Calculated properties

ωB97M-V//r²SCAN+rVV10 predicts that the reaction O-H* + Hf(OiPr)4 → O-Hf(OiPr)3* + iPrOH (Hf(OiPr)4 = tetraisopropoxohafnium) on a-SiO2 slab with 4.1 surface OH per nm² (1.45 nm² cell) (remark: r2SCAN+rVV10 missed its lab check on barriers; a lower path may exist; one patch of a glass that a learned potential made; the slab has a lower form) has an activation barrier relative to the adsorbed state of 0.38 eV and a ΔE‡ relative to the separated reactants of -1.26 eV.

r²SCAN+rVV10 gives the reaction SiHCl3(g) → SiHCl2* + Cl* (dissociative adsorption) at two bonded surface atoms (bare Si and bare Si) on otherwise hydrogen-terminated Si(110) surface (1.25 nm² cell) (remark: this method missed its lab check on barriers) an E_a from the adsorbed state of 0.19 eV, a ΔE_TS with reactants at infinite separation as reference of -0.18 eV, an energy barrier of the reverse step of 2.20 eV and an overall activation energy, largest rise from any state to a later one of 0.19 eV.

HSE06-D3(BJ)//r²SCAN+rVV10 predicts that the reaction N-H* + SiH3(NSi2H6) → N-SiH3* + disilazane on amorphous Si3N4 with 4.3 NH2 and 4.3 NH per 100 Å² of surface (1.16 nm² cell) (remark: r2SCAN+rVV10 missed its lab check on barriers; its edge-sharing tetrahedra may be unusually reactive; one patch of a glass that a learned potential made; the slab has a lower form) has an activation barrier relative to the adsorbed state of 0.98 eV and a ΔE‡ relative to the separated reactants of 0.07 eV.

RPBE//r²SCAN+rVV10 predicts that the reaction SiH2* → SiH* + H* (decomposition of an adsorbed fragment; the group's H moves to a surface Si atom that is two bonds from its site) bridging the two atoms of one dimer (Si and Si) on otherwise clean Si0.5Ge0.5(001)-(2×1) coherently strained to Si (−2.0% strain) (2.36 nm² cell) (remark: r2SCAN+rVV10 missed its lab check on barriers; one random arrangement of the alloy) has a forward reaction barrier, E_a,fwd of 1.09 eV and an energy barrier of the reverse step of 0.92 eV.